Calculated properties

OH-terminated amorphous SiO2 (4.1 OH nm⁻²), surface Si atom (bonded to 4 O, and to N of the adsorbate; 1.4 Å below the adsorbate-free surface's top heavy atom) beside intact adsorbed Hf(NEtMe)4, adsorbate coverage of 0.69 per nm² / r²SCAN+rVV10 (remark: one small patch, and a learned potential made the glass; the surface is metastable, as it has a lower form; at best metastable, as a reacted form is lower) / shortest bond length Si-O: 1.68 Å / longest bond length Si-O: 1.84 Å / bond length Si-N (to the adsorbate): 1.86 Å